Simulation summary

formula, system, functional, largest spin moment on one atom [μB]
Cs4 O4 Ru1, "thin film exposing the (010) face, ca. 13 Å thick, in the ordered crystal's own setting", r2SCAN, 1.123